Simulation summary

formula; space group; case; method; remark; log10 of the equilibrium concentration of dissolved Cl in atoms per host atom at 100 °C; log10 of the equilibrium concentration of dissolved Cl in atoms per host atom at 400 °C; log10 of the equilibrium concentration of dissolved Cl in atoms per host atom at 800 °C
cubic Ag; Fm-3m; Cl bound to a monovacancy, exposed to Cl2 gas at 1 bar, equilibrium vacancy population, compound formation suppressed; PBEsol on rescaled r2SCAN geometries; not checked against measurements; -5.6; -4.6; -4.1
cubic RuTi; Pm-3m; Cl_i center, HCl and H2 partial pressures of 1 bar each, compound formation neglected; r2SCAN meta-GGA; not checked against measurements; -87.2; -50.7; -33.7
cubic Nb; Im-3m; Cl_i center, p(Cl2) = 1 bar, compound formation neglected; r2SCAN meta-GGA; not checked against measurements; -13.8; -9.6; -7.6
hexagonal Ti2AlC; P6_3/mmc; Cl_i center, HCl and H2 partial pressures of 1 bar each, compound formation neglected; r2SCAN meta-GGA; not checked against measurements; -28.6; -18.4; -13.5